Cu2HgSnTe3S [Cm] / GW (G₀W₀@HSE06) / calculated E$_{g}$ 0.52 eV
Os$_{3}$Mo [P6$_{3}$/mmc, no. 194] / r2SCAN / electric field gradient V$_{zz}$ at Os -7.06 ×10²¹ V/m² / osmium electric field gradient (EFG) asymmetry parameter 0.21
AuHfLi [P4/nmm, no. 129] / r2SCAN / gold electric field gradient (EFG) asymmetry parameter 0.00 / magnitude of e²qQ/h at the Au site 195 MHz / max. NQR freq. (Au) 97.7 MHz
CuC4N2H4Cl2 [C2/m], at 300 K / r2SCAN+rVV10 / κ$_{L}$ along a in a single 100 nm grain 0.79 W m⁻¹ K⁻¹ / lattice thermal conductivity along the b axis within a single 100 nm grain 3.8 W m⁻¹ K⁻¹ / lattice contribution to the thermal conductivity along c within one grain of size 100 nm 1.4 W m⁻¹ K⁻¹
Sc4MgIr2Zn [R-3m], 193Ir Mössbauer spectrum / r2SCAN / Ir Mössbauer ΔE$_{Q}$ -0.27 mm/s / electric field gradient V$_{zz}$ at Ir -1.78 ×10²¹ V/m² / iridium electric field gradient (EFG) asymmetry parameter 0.00
BeTe(001) with a Zn overlayer / r2SCAN / specific interface energy γ$_{i}$ 0.31 J m-2
Cu2HgGeSe2S2 [Fmm2] / r2SCAN / magnitude of e²qQ/h at the Hg site 95.2 MHz / max. NQR freq. (Hg) 52.9 MHz / germanium electric field gradient (EFG) asymmetry parameter 0.32
Ir$_{2}$TiMg [P4/mmm, no. 123] / r2SCAN / electric field gradient V$_{zz}$ at Ir -6.47 ×10²¹ V/m²
In$_{2}$AgPSe$_{2}$ [I-4m2, no. 119], substitutional Cr impurity at the In site (Cr$_{\mathrm{In}}$) / DD-RSH-CAM / trap level E$_{t}$ − E$_{v}$ (0/-) 0.57 eV / trap depth E$_{c}$ − E$_{t}$ (0/-) 0.54 eV
Co$_{4}$Zr$_{4}$Ge$_{7}$ [I4/mmm, no. 139] / r2SCAN / C33 289 GPa
In$_{3}$Au$_{2}$RhY$_{3}$ [P-62m, no. 189], Mössbauer hyperfine parameters of 197Au / r2SCAN / Au Mössbauer ΔE$_{Q}$ 2.90 mm/s / electric field gradient V$_{zz}$ at Au 27.4 ×10²¹ V/m² / gold electric field gradient (EFG) asymmetry parameter 0.00
Te(10-10) [P3$_{1}$21]/Bi$_{2}$O$_{3}$(010) [P2$_{1}$/c] interface / r2SCAN+rVV10 / separation work 0.33 J m-2
Bi$_{2}$Te$_{3}$(0001) [R-3m] with a BaAl$_{2}$O$_{4}$(0001) [P6$_{3}$22] overlayer / r2SCAN+rVV10 with HSE06 band edges / hole barrier from BaAl$_{2}$O$_{4}$ into Bi$_{2}$Te$_{3}$ -1.44 eV / electron barrier from Bi$_{2}$Te$_{3}$ into BaAl$_{2}$O$_{4}$ 4.11 eV
Au$_{4}$Pt$_{2}$Sr [I4/mmm, no. 139] / r2SCAN / electric field gradient V$_{zz}$ at Pt -12.0 ×10²¹ V/m² / platinum electric field gradient (EFG) asymmetry parameter 0.00
P63/mmc GaS(0001) on Fm-3m PbSe(100) / r2SCAN+rVV10 with HSE06 band edges (remark: this method missed its lab check) / electron barrier from PbSe into GaS 0.51 eV
Ni$_{2}$Mn [Cmcm, no. 63] / r2SCAN+SOC / m$_{orb}$(Mn) for M ∥ a 0.014 μ_B / μ$_{orb}$ of Mn (spins ∥ c) 0.015 μ_B
CaTe$_{2}$O$_{5}$ [P2$_{1}$/c, no. 14], O self-interstitial (O$_{\mathrm{i}}$), in the growth that favours it most / r2SCAN with HSE06 band edges / E$_{f}$(q = +2, E$_{F}$ = E$_{VBM}$) -0.06 eV
NiSrF$_{6}$ [R-3m, no. 166], p-type transport / HSE06+SOC / Seebeck coefficient S at T = 300 K and doping concentration 1e+18 cm⁻³ 657 μV/K / Seebeck coefficient S at T = 300 K and doping concentration 1e+19 cm⁻³ 459 μV/K / Seebeck coefficient S at T = 300 K and doping concentration 1e+20 cm⁻³ 266 μV/K / Seebeck coefficient S at T = 300 K and doping concentration 1e+21 cm⁻³ 104 μV/K
InGaAs$_{2}$(110) with an Au$_{3}$In overlayer / r2SCAN with HSE06 band edges (remark: this method failed its lab check) / E$_{c}$ − E$_{F}$ at the interface 0.16 eV
In$_{3}$PtY$_{8}$ [P6$_{3}$mc, no. 186] / r2SCAN / electric field gradient V$_{zz}$ at Pt 13.4 ×10²¹ V/m² / platinum electric field gradient (EFG) asymmetry parameter 0.00
SrPt4Ge2 [P42/mnm] / r2SCAN / electric field gradient V$_{zz}$ at Pt -7.27 ×10²¹ V/m² / platinum electric field gradient (EFG) asymmetry parameter 0.53
Al$_{2}$Mg$_{2}$Se$_{5}$ [P-3m1, no. 164] / HSE06+SOC / equilibrium electron-hole pair density of the undoped crystal at 900 K 1.7e+14 per cm³
Au$_{2}$ZnF$_{8}$ [P2$_{1}$/c, no. 14], neutral Au vacancy (V$_{\mathrm{Au}}$), Au-rich / r2SCAN / formation energy without structural relaxation 7.74 eV
Pd$_{2}$IrSb$_{6}$ [P-31m, no. 162], Mössbauer hyperfine parameters of 193Ir / r2SCAN / Ir Mössbauer ΔE$_{Q}$ -1.28 mm/s / electric field gradient V$_{zz}$ at Ir -8.29 ×10²¹ V/m² / iridium electric field gradient (EFG) asymmetry parameter 0.00